Within EV93, ScGeBiTe$_4$ in #160 (remark: doubtful) is found to have a mean electron mass of 0.53 electron masses. Pb$_4$TeSO$_{10}$ in #8 was studied in r2SCAN+rVV10, where its mean electron mass equals 0.55 electron masses.